First-principles data

Formula & Space group & Method & Bulk resistivity at room temperature [μΩ cm] \\
\hline
WVN & P3m1 & GGA-PBEsol & 21.5 \\